Calculated properties

When Sn on In's site next to a vacancy of In in zinc-blende InP (F-43m) (charge -2, atom: P with 1 Sn at 2.49 Å and 2 In at 2.56 Å, 2.3 Å from the defect) is calculated with PBEsol ΔSCF on r²SCAN geometries (remark: such values missed their lab check, which had only other elements; one k-point can split like atoms by about 0.3 eV), the binding-energy shift of the P 2p photoemission peak from its position in the defect-free material is -0.51 eV.